Simulation summary

| crystal | symmetry | system | functional | remark | result |
|---|---|---|---|---|---|
| SiO2(101) (α-cristobalite, single SiOH: 4.9 nm⁻²) | - | O atom (in CH3O3Zn; bonded to C, O and Zn) of the adsorbed product of the step O-ZnMe* + O3 → O-Zn(OOOMe)* (earlier: ZnMe2 binds at O-H and loses Me as CH4), surface coverage 0.61 nm⁻² | r2SCAN on r2SCAN+rVV10 geometries | the product may have lower forms | Bader charge of O (ground state) -0.63 e |
| polar orthorhombic HfO2 | Pca2_1 | carbon on the oxygen site next to silicon on the hafnium site (CO–SiHf), charge -1, spin 1/2, on the O site with 4 Hf at a mean 2.18 Å, about C1 symmetry, nucleus: O with 4 Hf at 2.11 to 2.29 Å, 2.75 Å from the atom with the most spin | HSE06 | this charge is never the stable one; the electron may be partly the host's own | principal ¹⁷O hyperfine value (smallest in size) -8.56 MHz; principal ¹⁷O hyperfine value (middle in size) -8.61 MHz; principal ¹⁷O hyperfine value (largest in size) -22.4 MHz; core-polarization part of the isotropic ¹⁷O hyperfine coupling 3.35 MHz |
| dissociation of SiCl2I2* into SiClI2* and Cl* on the Si-terminated HfSi(210) surface (lattice parameters b < c < a) | - | - | optB88-vdW//rev-vdW-DF2 | the same calculation in rev-vdW-DF2 missed its lab check; it probably has a faster way to split | energy of the transition state relative to the gas-phase reactant -2.26 eV |
| Al-doped wurtzite Zn0.67Mg0.33O with Al on 12.5% of cation sites and charge-compensating vacancies on 6.25% of cation sites | - | zero stress, single Zn23Mg16Al6O48 SQS, homogeneous polarization switching via the nonpolar h-BN-like phase | r2SCAN+rVV10 | not checked against measurements | switching barrier 23.7 meV per formula unit; energy of the reversed state relative to the start, with the dopants left in place -1.6 meV per formula unit |
| amorphous In-Zn-O with In:Zn = 1:2 | - | In atom (bonded to 6 O at 2.07 to 2.33 Å), pristine, quenched model 3 | LAK on r2SCAN geometries | such values missed their lab check, which had only other elements; a learned potential made the glass | quadrupole coupling C_Q of ¹¹⁵In 214 MHz |
| hafnon (HfSiO4) | - | phosphorus on the silicon site next to yttrium on the hafnium site (PSi–YHf), charge -1, spin 1/2, about C1 symmetry, nucleus: Hf with 8 O at 2.08 to 2.28 Å, 3.45 Å from the atom with the most spin | r2SCAN on HSE06 geometries | this charge is never the stable one; the isotropic part lacks core polarization | isotropic ¹⁷⁷Hf hyperfine coupling a -8.35 MHz; axial ¹⁷⁷Hf hyperfine coupling b (A∥ = a + 2b) 0.28 MHz |
| α-Al2O3 (0001) (hydroxylated, bridging OH: 15.3 nm⁻²) | - | O atom (in C4FeO4; bonded to C; 3.8 Å above the adsorbate-free surface's top heavy atom; one of 2 alike) of the adsorbed product of the step Fe(CO)5 → Fe(CO)4* + CO, surface coverage 0.73 nm⁻² | r2SCAN on r2SCAN+rVV10 geometries | the product may have lower forms | Bader charge of O (ground state) -1.16 e; range of the initial-state O 1s shifts over the like atoms (highest less lowest) 0.07 eV |
| ordered Hf0.5Zr0.5O2 | Pc | oxygen divacancy (VO–VO), O sites coordinated by 2 Hf + 2 Zr (mean bond 2.19 Å) and by 2 Hf + 2 Zr (mean bond 2.19 Å), magnetic moment 1 μB for q = +1 and 0 μB for q = 0, q = +1 in its metastable geometry | HSE06 | such values missed their lab check | emission width at 0 K (electron capture at charge +1) 0.44 eV |
| m-ZrO2 | - | ruthenium on the zirconium site (RuZr), charge -3, spin 1/2, about C1 symmetry, nucleus: Zr with 7 O at 1.98 to 2.30 Å, 3.65 Å from the atom with the most spin | r2SCAN on HSE06 geometries | not checked against measurements; this charge is never the stable one; the sign means little, as η is near 1 | quadrupole coupling eQVzz/h of ⁹¹Zr -34.4 MHz |
| Mg-doped tetragonal (P42/nmc) Hf0.25Zr0.75O2 with Mg on 3.12% of cation sites and compensating vacancies on 1.56% of O sites | - | zero stress, one Zr24Hf7MgO63 special quasirandom structure (SQS) | HSE06 on r2SCAN+rVV10 geometries | the same calculation in r2SCAN+rVV10 missed its lab check | energy relative to the polar Pca21 phase 30.2 meV per formula unit |
| ZnTe | F-43m | vacancy of Te, net spin 1 μB at charge +1 and 0 μB at charge 0 | HSE06 | one charge is never the lowest (negative U) | mass-weighted displacement ΔQ between the charge states (+1/0) 13.46 amu^½ Å; largest displacement of an atom between the charge states (+1/0) 1.29 Å |
| orthorhombic Si2CN4 | Aea2 | gold on the silicon site (AuSi) | r2SCAN with HSE06 band edges | spin-orbit coupling matters here, and is left out; less sure for a partly filled d or f shell; the host's gap may be too narrow | transition level above valence band (0/-1) 1.74 eV; transition level below conduction band (0/-1) 4.03 eV; transition level above valence band (-1/-2) 2.74 eV; transition level below conduction band (-1/-2) 3.03 eV |
| hexagonal La2O3 | - | aluminum on the lanthanum site next to nitrogen on the oxygen site (AlLa–NO), most stable configuration of each charge state | HSE06 | the supercell may bias an open shell's anisotropy; not checked against measurements | transition level above the valence band top at a hydrostatic volume change of -1.5% (+2/-1) 2.269 eV; transition level above the valence band top at a hydrostatic volume change of +1.5% (+2/-1) 2.282 eV; transition level above the valence band top at -2% biaxial strain in the (001) plane (+2/-1) 2.207 eV; transition level above the valence band top at +2% biaxial strain in the (001) plane (+2/-1) 2.241 eV; transition level above the valence band top at -1% strain under uniaxial stress along [100] in the most favourable orientation (+2/-1) 2.260 eV; transition level above the valence band top at +1% strain under uniaxial stress along [100] in the most favourable orientation (+2/-1) 2.291 eV |
| bare NiSi(010), in the setting Pnma, whose b is the shortest axis | - | C atom (in C6H7; bonded to H and 2 C, and to Ni of the surface; one of 3 alike) of reacted Pt(MeCp)Me3 (split into C2H6Pt (on Ni and Si), C6H7 (on Ni and Si) and CH3 (on Si)), coverage 0.89 per nm² | PBEsol ΔSCF on r2SCAN+rVV10 geometries | not checked against measurements; the thin slab distorts; the surface is metastable, as it has a lower form; other products may be lower | core-level C 1s binding-energy shift (relative to C bonded to H, 2 C and Pt in gaseous Pt(MeCp)Me3, a weighted mean over 4 such atoms, after adding the adsorbate-free surface's work function) -1.07 eV |
| trigonal V2N | P-31m | rhodium diffusion via vacancies, on the V sublattice, in a pair with one V vacancy | optB86b-vdW on r2SCAN geometries | not checked against measurements | solute-vacancy binding energy (positive if they attract) 0.45 eV |
| Ca/Zr co-substituted wurtzite GaN with cation-site fractions of 16.7% Ca and 16.7% Zr | - | (0001)-oriented film at +2% biaxial strain, single Ga32Ca8Zr8N48 special quasirandom structure, monodomain | r²SCAN | not checked against measurements | piezoelectric constant e33 1.83 C/m²; piezoelectric constant e31 -0.35 C/m²; piezoelectric constant e15 -0.15 C/m²; piezoelectric constant e31,f of a clamped film -1.32 C/m² |